crystal & space group & case & functional & lowest Γ-point phonon frequency excluding acoustic modes (imaginary reported as negative) [cm⁻¹] \\
\hline
orthorhombic rubidium hydroxide & #63 & +1% biaxial strain in the (001) plane & PBE & -129.1 \\